Simulation summary

When a free-standing (111) film of 6 cation layers cut from polar orthorhombic (Pca21) ZrO2 (polar axis c, with 1 × (OH⁻ added on the positive face and H⁺ added on the negative face), doped with 1 Si for Zr per 46 Å² cell, dopants in the outermost cation layer at the polarization's positive face) is calculated with LDA on r2SCAN+rVV10 geometries (remark: the same calculation in r2SCAN+rVV10 missed its lab check), the segregation energy from the film's middle (negative if favorable) is -1.562 eV per Si.
We ran LC-ωPBE-D3(BJ)/SMD//B3LYP-D4 on the formation of P(O)(OH)₂(OGe(OH)₂(OGeH₃)) and GeH₃(OH) from H₃PO₄ and Ge(OH)₂(OGeH₃)₂ in water (1 M undissociated species in pure water, implicit solvent only) (remark: checked against only a few measurements) and found that its Gibbs energy of reaction at 25 °C is -1.0 kJ/mol.
We ran rev-vdW-DF2 on the reaction Rh(acac)(cod)* → Rh(cyclo[CCH2CH2CHCHCH2CH2CH])(acac)* + H* on Rh(211) precovered with 1.1 acac per nm² (1.78 nm² cell, acac: acetylacetonate, cod: 1,5-cyclooctadiene) (remark: this method missed its lab check on clean surfaces' barriers) and found that its activation barrier from the adsorbed reactant is 0.28 eV and its energy of the transition state relative to the gas-phase reactant is -3.20 eV.
We ran LC-ωPBE-D3(BJ)/SMD//B3LYP-D4 on the aqueous cleavage of the Si-Si bond of Si(OH)-Si at a corner of a ten-atom cage cut from silicon and capped with H, as on a (111) face (a cluster model of silicon) by acid hydrolysis with H3O⁺ (3 extra explicit H2O, [etchant] = 1 M, direct route, no adduct) (remark: this method missed its lab check; the change with temperature is unreliable; probably too high, as the hydronium must stay beside the bond) and found that its log10 of the Eyring rate per bond in s⁻¹ (80 °C, 1 mol/L of etchant) is -14.6 and its log10 of the Eyring rate per bond in s⁻¹ (160 °C, 1 mol/L of etchant) is -11.6.
We ran r2SCAN on HSE06 geometries on titanium replacing aluminum neighboring hydrogen at an interstitial site in wurtzite aluminum nitride (charge -2, spin 1, about Cs symmetry, nucleus: Ti with 1 H at 1.76 Å and 4 N at 2.11 to 2.19 Å, part of the defect and with the most spin) (remark: not checked against measurements) and found that its quadrupole coupling eQVzz/h of ⁴⁷Ti is -35.5 MHz.
When the metathesis reaction NbHF₄ + BH₃ → NbH₂F₃ + BH₂F in the gas phase is calculated with collision-limit rate theory on PW6B95-D3(BJ)//ωB97X-D3(BJ) (remark: not checked against measurements; no saddle was found, and the real rate may be far lower), the log10 of an upper bound on the rate constant in cm³ molecule⁻¹ s⁻¹ (100 °C, high-pressure limit) is -11.3, the log10 of an upper bound on the rate constant in cm³ molecule⁻¹ s⁻¹ (200 °C, high-pressure limit) is -10.7, the log10 of an upper bound on the rate constant in cm³ molecule⁻¹ s⁻¹ (300 °C, high-pressure limit) is -10.3 and the log10 of an upper bound on the rate constant in cm³ molecule⁻¹ s⁻¹ (400 °C, high-pressure limit) is -10.1.
We ran r2SCAN+rVV10//rev-vdW-DF2 on the conversion of adsorbed CH₃CH₂I to adsorbed C₂H₅ plus adsorbed iodine on Ir(111) covered beforehand by 1.9 hfac per nm² (1.61 nm² cell, hfac: hexafluoroacetylacetonate) (remark: the same calculation in rev-vdW-DF2 missed its lab check on clean surfaces' barriers; the clean surface's cell may differ in width; further bonds break past the saddle) and found that its energy of the transition state less that on the clean surface, both relative to the gas is -0.03 eV.
When one impact of a neutral 5 eV F atom on clean Cu(111) surface (θ = 0° from the surface normal, impact parameters b1 = 0.71 Å and b2 = 1.90 Å (both top-layer Cu), T_slab = 0 K, depth = 0 at the topmost host atom, negative above) is calculated with r2SCAN molecular dynamics (remark: the total energy wasn't well conserved; one trajectory, not a mean), the gain in potential energy (at 1.1 fs) is -1.97 eV, the gain in potential energy (at 8.3 fs) is -3.20 eV, the gain in potential energy (at 15.1 fs) is -3.19 eV, the gain in potential energy (at 21 fs) is 1.62 eV, the gain in potential energy (at 25.5 fs) is -2.14 eV and the gain in potential energy (at 35 fs) is -3.05 eV.
When an O atom (bonded to 1 Al at 1.78 Å and 2 Ga at 1.85 to 2.02 Å; 1.9 Å from the defect's centre; 0.7 Å into the amorphous Al2O3 from the interface) at an O vacancy (charge +2; 0.8 Å into the β-Ga2O3 from the interface) in a stack of amorphous-Al₂O₃/β-Ga₂O₃(2̄01) stack is calculated with PBEsol ΔSCF on HSE06 geometries (remark: atoms' shifts narrowly missed their lab check; one small model of the interface; the glass has partly ordered; includes a wider rearrangement of the stack; includes this model's interface dipole), the core-level O 1s binding-energy shift (relative to the mean line inside the β-Ga2O3 without the defect) is 1.22 eV, the initial-state part of the O 1s shift (relative to the mean line inside the β-Ga2O3 without the defect) is 0.81 eV and the final-state (screening) part of the O 1s shift (relative to the mean line inside the β-Ga2O3 without the defect) is 0.41 eV.
When (CH₃)₂NNH₂ on Ru(0001) with 0.6 p-cymene nm⁻² preadsorbed (1.59 nm² cell, cymene: p-cymene) is calculated with optB88-vdW//rev-vdW-DF2 (remark: the same calculation in rev-vdW-DF2 missed its lab check on clean surfaces; the clean surface's cell may differ in width), the change in adsorption energy from the clean surface (positive if weaker) is 0.24 eV.
When an N atom (in NH2; bonded to 2 H, and to 2 Pd of the surface; one of 2 alike) of the adsorbed product of the step N2H4 → NH2* + NH2* (N2H4 dissociates at its N-N bond) on clean Pd(111) surface (adsorbed at a surface density of 0.95 × 10¹⁴ per cm²) is calculated with r2SCAN+rVV10 (remark: the product may have lower forms), the bond length N-H is 1.02 Å, the bond length N-Pd (to the surface) is 2.05 Å and the height above the adsorbate-free surface's top heavy atom is 1.6 Å.
We ran r2SCAN+rVV10 on the band of the torsion of OH bonded to Si (mixed with the bend of OH bonded to Si and Ta; torsion of OH bonded to Ta; the lower in wavenumber of 2 such; 2 modes per cell) at the reacting site before the step Ta-O-H* + HfCl4 → Ta-O-HfCl3* + HCl (earlier: TaCl5 binds at O-H and loses Cl as HCl, then H2O replaces the grafted group's Cl with OH, releasing HCl (four times)) on α-cristobalite SiO₂(101) surface with 4.9 single silanol groups per nm² (lateral cell size 1.6 nm²) (remark: not checked against measurements; less sure, as it couples to atoms that were held) and found that its infrared intensity (per cell, field normal to the surface) is 13 km/mol.
When aluminum replacing yttrium neighboring fluorine replacing oxygen in cubic yttria (Ia3̄) (defect charge +1, Y site with CN = 6, host d(Y–O) = 2.25–2.33 Å) is calculated with r2SCAN, the Bader charge of O (one atom 1.9 Å from the defect's centre) is -1.57 e, the Bader charge of O (mean over 2 atoms 2.0 Å from the defect's centre) is -1.56 e, the Bader charge of Y (one atom 2.6 Å from the defect's centre) is 2.22 e, the Bader charge of Y (mean over 2 atoms 2.7 Å from the defect's centre) is 2.21 e, the Bader charge of O (one atom 3.3 Å from the defect's centre) is -1.57 e and the Bader charge of O (mean over 2 atoms 3.4 Å from the defect's centre) is -1.46 e.
When Si-H cleavage in SiH₂(NH₂)-H + OH⁻ (aq) (model cluster of hydrogen-rich nitride or polysilazane) (associative pathway, 3 additional explicit waters, etchant concentration 1 mol/L) is calculated with ωB97M-V/C-PCM//B3LYP-D4 (remark: this method missed its lab check), the Gibbs energy of the third intermediate relative to the separated reactants (adduct, 25 °C) is 7.2 kJ/mol, the Gibbs energy of the fourth transition state relative to the separated reactants (Si-H breaks, 25 °C) is 42.2 kJ/mol, the Gibbs energy of the fourth intermediate relative to the separated reactants (with the bond broken and a new group on the center, 25 °C) is 4.7 kJ/mol, the Gibbs energy of the fifth transition state relative to the separated reactants (Si-N breaks and 2 H transfers, 25 °C) is 10.2 kJ/mol and the Gibbs energy of the product complex relative to the separated reactants (25 °C) is -79.3 kJ/mol.
We ran harmonic transition-state theory on optB88-vdW//rev-vdW-DF2 on the reaction HfH(cyclo[CCHCHCHCH])Cp(NH)Cl* → HfH(cyclo[CCHCHCHCH])Cp(NH)* + Cl* on Hf/N-terminated HfN(100) (remark: the same calculation in rev-vdW-DF2 missed its lab check on barriers) and found that its log10 of the forward rate constant in s⁻¹ (200 °C) is 10.8, its log10 of the forward rate constant in s⁻¹ (300 °C) is 11.1, its log10 of the forward rate constant in s⁻¹ (400 °C) is 11.3 and its log10 of the backward rate constant in s⁻¹ (300 °C, per site at unit coverages) is 9.3.
We ran PBEsol on HSE06 geometries on aluminum replacing titanium neighboring hydrogen at an interstitial site in rutile (titania) (charge -1, spin 1/2, about C1 symmetry, nucleus: O with 3 Ti at 1.88 to 2.04 Å, 2.04 Å from the atom with the most spin) and found that its isotropic ¹⁷O hyperfine coupling a is 3.60 MHz, its axial ¹⁷O hyperfine coupling b (A∥ = a + 2b) is -1.70 MHz, its quadrupole coupling eQVzz/h of ¹⁷O is 1.02 MHz and its net spin on the atom (in its Voronoi cell) is 0.011 electrons.
When an isolated Ta atom on suspended defect-free single-layer h-BN, strained 4% biaxially in tension (saddle-point geometry for through-sheet diffusion) is calculated with r2SCAN+rVV10, the distance from the sheet's mid-plane is 0.64 Å, the Bader charge of Ta is 1.57 e, the Hirshfeld moment of Ta is 0.89 μB, the net spin moment is 1 μB, the shortest Ta-N distance is 1.97 Å and the shortest Ta-B distance is 2.05 Å.
We ran HSE06-D3(BJ)//r2SCAN+rVV10 on the etch step (*N)2(*NH)SiF + HCl(g) → (*N)2SiClF···*NH2 (HCl adding across the Si-N back bond (to *NH)) on a-Si₃N₄ with 4.3 NH₂/nm² and 4.3 NH/nm² (Si with F at 1.61 Å and N at 1.70, 1.78 and 1.82 Å in the initial state, 1.16 nm² per cell) (remark: r2SCAN+rVV10 missed its lab check on barriers; a barrierless path may exist; a higher saddle may lie on the way; its edge-sharing tetrahedra may be unusually reactive; one patch of a glass that a learned potential made; one site of one small amorphous model; other bonds change too; the surface is metastable, as it has a lower form) and found that its transition-state energy (relative to the separated reactants) is 0.24 eV and its reverse barrier is 2.52 eV.
We ran binary-encounter-Bethe (BEB) theory on G0W0 levels//ωB97X-D3(BJ) on gaseous 1,4-C6H4(NH2)2 (name: 1,4-diaminobenzene) (remark: not checked against measurements) and found that its electron energy at the peak of the ionization cross section is 72 eV.
When boron replacing gallium neighboring gallium on the arsenic site in zinc blende gallium(III) arsenide (net charge +1, electron spin 1/2, roughly Cs local symmetry) is calculated with r2SCAN on HSE06 geometries (remark: probably depends on the cell's size), the net spin on all the As atoms is 0.43 electrons, the net spin on all the B atoms is -0.01 electrons and the net spin on all the Ga atoms is 0.57 electrons.
We ran harmonic transition-state theory on RPBE//rev-vdW-DF2 on CO₂(ads) → CO(ads) + O(ads) on RuAl(110) with mixed Al/Ru termination (remark: the reactant is unbound in this method, so this means little) and found that its log10 of the forward rate constant in s⁻¹ (200 °C) is 11.6, its log10 of the forward rate constant in s⁻¹ (300 °C) is 11.8 and its log10 of the forward rate constant in s⁻¹ (400 °C) is 12.0.
We ran r2SCAN on a Si vacancy near the interface of HfO2/SiO2 on Si(110) (4.4 Å into the Si from interface 1, the upper (110) face of Si against SiO2, at a site bonded to 4 Si, Fermi level at the VBM of Si, against Si) (remark: one site in one model; a nearby site is lower; a lower state of another sort isn't counted; not checked against measurements) and found that its formation energy (charge +1) is 3.76 eV, its formation energy (charge 0) is 3.68 eV and its formation energy (charge -2) is 4.81 eV.
We ran HSE06 on r2SCAN+rVV10 geometries on an SnS-type monolayer of SnGeTe2 (Ge and Te above, Sn and Te below) (relaxed from a polar start) (remark: not checked against measurements) and found that its computed band gap is 1.18 eV.
We ran harmonic transition-state theory on r2SCAN+rVV10//rev-vdW-DF2 on the reaction Mo(CH2CHCH2)Cp(CO)2* + O* → Mo(CH2CCH2)Cp(CO)2* + OH* on Mo(321) precovered with 10.8 O per nm² (simulation cell of 1.67 nm² in the surface plane) (remark: the same calculation in rev-vdW-DF2 missed its lab check on clean surfaces' barriers; an adsorbed state may be short-lived; it may split as it lands; the barrier may be far too high, as the path may not begin at the reactant's lowest pose; may be too fast, as any rise to the separated fragments isn't counted) and found that its log10 of the forward rate constant in s⁻¹ (200 °C, per site at unit coverages) is -15.4, its log10 of the forward rate constant in s⁻¹ (300 °C, per site at unit coverages) is -11.0 and its log10 of the forward rate constant in s⁻¹ (400 °C, per site at unit coverages) is -7.9.
When a single Hf adatom on bare CoSi2(111), ending in a Si-Co-Si trilayer is calculated with RPBE (remark: the same calculation in r2SCAN+rVV10 missed its lab check on metal adatoms), the adsorption energy from the free atom (negative if bound) is -6.716 eV.
When gold replacing indium in indium gallium zinc oxide (R3m) (chemically ordered cell with 1 × 10²⁰ neutral defects per cm³, at 300 K within the relaxation time approximation) is calculated with HSE06 (partly with r2SCAN force constants) + T-matrix and Boltzmann transport (remark: the same calculation in r2SCAN missed its lab check; the real, disordered material conducts heat much less well), the phonon frequency (below which 50% of the heat is carried) is 1.7 THz and the phonon mean free path (below which 50% of the heat is carried) is 180 nm.
When arsenic replacing cadmium in zinc blende cadmium telluride (each chemical potential set to the energy per atom of the pure element) is calculated with rev-vdW-DF2 with HSE06 band edges (remark: not checked against measurements), the formation energy with Fermi level in mid gap is 1.77 eV and the most stable charge with Fermi level in mid gap is 1 e.
We ran r2SCAN on r2SCAN+rVV10 geometries on the reaction Si-C + CH3OH → Si-OCH3 + H-C of one molecule with one Si-C bond in amorphous silicon oxycarbide with 9% C and no H (modelled as Si42C10O64) (at one 1.97 Å bond picked for a low product, with the attacked Si bonded to 3 O and 1 C, and the leaving C to 4 Si at angles of 100°, 110° and 111° to the bond) (remark: the same calculation in r2SCAN+rVV10 missed its lab check on reaction energies; the glass is a bond-switching model) and found that its reaction energy (from the free gas and the empty glass, negative if favourable) is -2.51 eV.
When silicon replacing indium neighboring a missing phosphorus atom in zinc blende indium(III) phosphide (charge +1, spin 1/2, about Cs symmetry, nucleus: P with 1 Si at 2.28 Å and 3 In at 2.61 to 2.62 Å, 2.28 Å from the atom with the most spin, mean of 3 alike) is calculated with HSE06 (remark: the isotropic part lacks core polarization), the principal ³¹P hyperfine value (smallest in size) is 45.6 MHz, the principal ³¹P hyperfine value (middle in size) is 50.6 MHz and the principal ³¹P hyperfine value (largest in size) is 103 MHz.
When nitrogen replacing oxygen neighboring silicon replacing lanthanum in hexagonal lanthana (P3̄m1) (charge +3, spin 1/2, on the O site with 4 La at a mean 2.39 Å, about C1 symmetry, nucleus: La with 7 O at 2.33 to 2.80 Å and 1 N at 3.01 Å, 3.01 Å from the atom with the most spin) is calculated with DD-PBE0 on HSE06 geometries, the net spin on the atom (in its Voronoi cell) is 0.002 electrons.
We ran LDA on antipolar o-ZrO₂ (Pbca) with 6.25% of cation sites occupied by La and 3.12% by Mo (stress-free, Zr₂₉La₂MoO₆₄ SQS supercell, one configuration) (remark: not checked against measurements) and found that its energy relative to the polar Pca21 phase is -14.1 meV per formula unit.
We ran LAK on r2SCAN geometries on an In atom (bonded to 5 O at 2.03 to 2.47 Å) in amorphous In-Ga-Zn oxide (In:Ga:Zn = 4:1:1) (defect-free, quenched sample 6) (remark: such values missed their lab check, which had only other elements; a learned potential made the glass) and found that its quadrupole coupling C_Q of ¹¹⁵In is -397 MHz.